transition-state theory on r2SCAN+rVV10 predicts that the reaction [C2H2N3]* + MoCl5 → Cl* + [C2H2N3]MoCl4 at a full inhibitor layer of 1,2,4-triazole (bound by triazole + OH* → C2H2N3* + H2O; 3.4 per nm²), less one molecule per cell, on a-SiO2 (4.1 OH/nm²) (1.45 nm² cell, gas at 10 Pa) (remark: not checked against measurements; a higher saddle may lie on the way; an unconfirmed saddle; one patch of a glass that a learned potential made; the slab has a lower form; with estimated vibrations) has a log10 of the prefactor of the reaction from the adsorbed state in s⁻¹ (400 °C) of 13.2.
transition-state theory on r2SCAN+rVV10 predicts that the reaction Ru(tmm)(CO)3 → RuC7H6O3* (in which its C bonds to the surface's N; Ru(tmm)(CO)3 = tricarbonyl(trimethylenemethane)ruthenium) on clean TiN(100) (1.16 nm² cell, gas at 10 Pa) (remark: this method missed its lab check on sticking probabilities) has a log10 of the prefactor of the reaction from the adsorbed state in s⁻¹ (250 °C) of 12.7 and a log10 of the rate constant of the reaction from the adsorbed state in s⁻¹ (250 °C) of 7.0.
transition-state theory on r2SCAN+rVV10 gives the reaction HfCp2Me2 → Hf(C5H5)Me2* + C5H5* (HfCp2Me2 = bis(cyclopentadienyl)dimethylhafnium) on pristine Pt(111) (1.07 nm² cell, gas at 10 Pa) (remark: this method missed its lab check on sticking probabilities; a higher saddle may lie on the way; a lower, reacted state exists; its electronic state is in doubt) a log10 of the prefactor of the reaction from the adsorbed state in s⁻¹ (250 °C) of 12.6 and a log10 of the rate constant of the reaction from the adsorbed state in s⁻¹ (250 °C) of 12.2.
transition-state theory on r2SCAN+rVV10 gives the reaction [C4H7O]* + MoCl5 → Cl* + [C4H7O]MoCl4* at a full inhibitor layer of butanal (bound by butanal → C4H7O* + ½ H2; 5.9 per nm²), less one molecule per cell, on pristine Mo(110) (1.54 nm² cell, gas at 10 Pa) (remark: not checked against measurements; each molecule is taken to wait as the bound ion; from a constrained structure, not a true saddle; the adsorbed precursor is ionized, so this holds only at about one per cell; the rate leaves out the wait in a deeper state, so may be far too fast; the top may be a constrained point on the way into the layer; with estimated vibrations) a log10 of the prefactor of the reaction from the adsorbed state in s⁻¹ (400 °C) of 12.2 and a log10 of the rate constant of the reaction from the adsorbed state in s⁻¹ (400 °C) of 8.4.
transition-state theory on r2SCAN+rVV10 predicts that the reaction HCOOH → CHO2* + H* (by C-H scission) on bare Ru(0001) (1.01 nm² cell, gas at 10 Pa) (remark: this method missed its lab check on sticking probabilities; a lower path may exist; the saddle may be that of another motion) has a log10 of the prefactor of the reaction from the adsorbed state in s⁻¹ (250 °C) of 11.5 and a log10 of the rate constant of the reaction from the adsorbed state in s⁻¹ (250 °C) of 9.2.
transition-state theory on r2SCAN+rVV10 predicts that the reaction aniline → NHPh* + H* (by N-H scission) on aminated m-HfO2(001) (3.8 μ-NH2 and 3.8 μ-OH per nm²) (1.06 nm² cell, gas at 10 Pa) (remark: this method missed its lab check on sticking probabilities; the slab has a lower form; with estimated vibrations) has a log10 of the prefactor of the reaction from the adsorbed state in s⁻¹ (250 °C) of 12.9 and a log10 of the rate constant of the reaction from the adsorbed state in s⁻¹ (250 °C) of 6.1.
transition-state theory on r2SCAN+rVV10 predicts that the reaction Hf(NMe2)4 → Hf(NMe2)3* + NMe2* (Hf(NMe2)4 = tetrakis(dimethylamido)hafnium) at a full inhibitor layer of trimethoxy(propyl)silane (bound by Si(nPr)(OMe)3 → SiC5H13O2* + CH2O* + ½ H2; 2.0 per nm²) on pristine W(110) (1.48 nm² cell, gas at 10 Pa) (remark: not checked against measurements; the inhibitors move aside, over an unknown barrier; with estimated vibrations) has a log10 of the prefactor of the reaction from the adsorbed state in s⁻¹ (250 °C) of 8.2 and a log10 of the rate constant of the reaction from the adsorbed state in s⁻¹ (250 °C) of -7.4.
transition-state theory on r2SCAN+rVV10 gives the reaction [C4H9S]* + Zr(NMe2)4 → NMe2* + [C4H9S]Zr(NMe2)3* (Zr(NMe2)4 = tetrakis(dimethylamido)zirconium) at a full inhibitor layer of butanethiol (bound by BuSH → C4H9S* + ½ H2; 6.1 per nm²) on pristine Cu(111) (1.48 nm² cell, gas at 10 Pa) (remark: not checked against measurements; a higher saddle may lie on the way; a surface atom is drawn up, over an unknown barrier; an inhibitor lifts off the surface, over an unknown barrier; from a constrained structure, not a true saddle; with estimated vibrations) a log10 of the prefactor of the reaction from the adsorbed state in s⁻¹ (250 °C) of 10.7 and a log10 of the rate constant of the reaction from the adsorbed state in s⁻¹ (250 °C) of -18.1.
transition-state theory on r2SCAN+rVV10 predicts that the reaction [C2H3O2]* + Ti(NMe2)4 → NMe2* + [C2H3O2]Ti(NMe2)3* (Ti(NMe2)4 = tetrakis(dimethylamido)titanium) at a full inhibitor layer of acetic acid (bound by AcOH + OH* → C2H3O2* + H2O; 4.1 per nm²) on a-TiO2 (4.1 OH/nm²) (1.46 nm² cell, gas at 10 Pa) (remark: not checked against measurements; from a constrained structure, not a true saddle; one patch of a glass that a learned potential made; the constraint may raise the top; the top lies beyond the product, and no barrier on the way was located; with estimated vibrations) has a log10 of the prefactor of the reaction from the adsorbed state in s⁻¹ (250 °C) of 7.6.
transition-state theory on r2SCAN+rVV10 gives the reaction MoF6 → MoF5* + F* on bare amorphous Al2O3 (1.11 nm² cell, gas at 10 Pa) (remark: this method missed its lab check on sticking probabilities; a higher saddle may lie on the way; one patch of a glass that a learned potential made; the adsorbed molecule has a nearly broken bond) a log10 of the prefactor of the reaction from the adsorbed state in s⁻¹ (250 °C) of 13.3 and a log10 of the rate constant of the reaction from the adsorbed state in s⁻¹ (250 °C) of 11.8.
transition-state theory on r2SCAN+rVV10 predicts that the reaction AsH3 → AsH2* + H* (opening one of the surface's Si-Si bonds) on (110)-oriented silicon terminated with one hydrogen per topmost surface atom (1.25 nm² cell, gas at 10 Pa) (remark: this method missed its lab check on sticking probabilities; with estimated vibrations) has a log10 of the prefactor of the reaction from the adsorbed state in s⁻¹ (250 °C) of 11.5 and a log10 of the rate constant of the reaction from the adsorbed state in s⁻¹ (250 °C) of -9.2.
transition-state theory on r2SCAN+rVV10 predicts that the reaction [C5H7O2]* + Hf(OiPr)4 → OiPr* + [C5H7O2]Hf(OiPr)3 (Hf(OiPr)4 = tetraisopropoxohafnium) at a full inhibitor layer of acetylacetone (enol) (bound by Hacac + NH2* → C5H7O2* + NH3; 3.4 per nm²), less one molecule per cell, on amorphous Si3N4 with 4.3 NH2 and 4.3 NH per nm² (1.16 nm² cell, gas at 10 Pa) (remark: not checked against measurements; crowded by its periodic images; its edge-sharing tetrahedra may be unusually reactive; one patch of a glass that a learned potential made; the slab has a lower form; with estimated vibrations) has a log10 of the prefactor of the reaction from the adsorbed state in s⁻¹ (250 °C) of 13.1 and a log10 of the rate constant of the reaction from the adsorbed state in s⁻¹ (250 °C) of -16.2.